With DFT-PBEsol, we obtain for MoNi₂Cu (P4/mmm) an electronic density of states near the Fermi level (within about 0.2 eV) of 0.722 states/eV per atom, an isotropic shear modulus μ (Hill approximation) of 85.07 GPa, a polycrystalline Young's modulus (Hill) of 226.4 GPa, a C11 of 356.9 GPa, a C12 of 117.6 GPa and a C13 of 201.1 GPa.
Calculations on VMo3N4 (P-3m1) with HSE12s yield an electronic density of states near the Fermi level (within about 0.2 eV) of 0.295 states/eV per atom.
With DFT-PBEsol, we obtain for Sn (Pm-3n) an electronic density of states near the Fermi level (within about 0.2 eV) of 0.585 states/eV per atom.
Calculations on Sc2NS (R3m) with BEEF-vdW yield an electronic density of states near the Fermi level (within about 0.2 eV) of 0.480 states/eV per atom and a ⟨v_F⟩ of 3.236 10⁵ m/s.
With DFT-PBEsol, we obtain for Ca3AuAl3Ge2 (P-62m) an electronic density of states near the Fermi level (within about 0.2 eV) of 0.181 states/eV per atom, an isotropic shear modulus μ (Hill approximation) of 56.57 GPa, a polycrystalline Young's modulus (Hill) of 133.4 GPa, a C11 of 131.0 GPa, a C12 of 32.84 GPa and a C13 of 36.85 GPa.
With DFT-r2SCAN, we obtain for Sc2CdSi2 (P4/mbm) an electronic density of states near the Fermi level (within about 0.2 eV) of 0.331 states/eV per atom.
Calculations on TiV (P2₁/m) with DFT-PBEsol yield an electronic density of states near the Fermi level (within about 0.2 eV) of 1.641 states/eV per atom, a ⟨v_F⟩ of 2.205 10⁵ m/s, an unscreened plasma energy averaged over polarisation directions of 4.629 eV and a directionally averaged resistivity–mean free path product of 6.680 10⁻¹⁶ Ω m².
Calculations on Mn₂AlPb (I4mm) (on the lattice of Mn2AlGe) with r²SCAN+rVV10 yield an electronic density of states near the Fermi level (within about 0.2 eV) of 0.543 states/eV per atom and a ⟨v_F⟩ of 2.211 10⁵ m/s.
Calculations on WRuNi₂ (I4/mmm) with HISS yield an electronic density of states near the Fermi level (within about 0.2 eV) of 0.639 states/eV per atom, an isotropic shear modulus μ (Hill approximation) of 127.0 GPa, a polycrystalline Young's modulus (Hill) of 335.2 GPa, an E − E(I-4m2) of 66.58 meV atom⁻¹, a Voigt-Reuss-Hill Poisson ratio ν_VRH of 0.320 and a longitudinal sound velocity v_l (polycrystalline) of 5.914 km s⁻¹.
With vdW-DF3-opt2, we obtain for LaC₈ (P6/mmm) an electronic density of states near the Fermi level (within about 0.2 eV) of 0.191 states/eV per atom.
With HISS, we obtain for CaYIr4 (F-43m) an electronic density of states near the Fermi level (within about 0.2 eV) of 0.642 states/eV per atom.
Calculations on CsCl-type RuSi (Pm-3m) with DFT-PBEsol yield an electronic density of states near the Fermi level (within about 0.2 eV) of 0.129 states/eV per atom, an unscreened plasma energy averaged over polarisation directions of 5.695 eV and a directionally averaged resistivity–mean free path product of 17.36 10⁻¹⁶ Ω m².
Calculations on Y₃NbRu₄ (P4/mmm) with DFT-HSE06 (remark: doubtful) yield an electronic density of states near the Fermi level (within about 0.2 eV) of 0.308 states/eV per atom.
With OFR2, we obtain for VW (Cmme) (on the lattice of TaW) an electronic density of states near the Fermi level (within about 0.2 eV) of 1.107 states/eV per atom and a ⟨v_F⟩ of 3.566 10⁵ m/s.
With DFT-PBEsol, we obtain for Ba2SrRuO6 (I4/m) (remark: not the ground state) an electronic density of states near the Fermi level (within about 0.2 eV) of 0.539 states/eV per atom, a spin polarisation in the vicinity of the Fermi level of 89.69 % and a highest spin magnetic moment among all atomic sites of 1.054 μB.
With DFT (LDA), we obtain for Mn₂CoGe (F-43m) (+1.5% uniaxial strain along [001]) an electronic density of states near the Fermi level (within about 0.2 eV) of 0.836 states/eV per atom, a ⟨v_F⟩ of 1.298 10⁵ m/s, a spin polarisation in the vicinity of the Fermi level of 90.16 %, a highest spin magnetic moment among all atomic sites of 2.400 μB, a strain energy of 0.663 meV atom⁻¹ and an axial stress under uniaxial loading (tensile positive) of 1.424 GPa.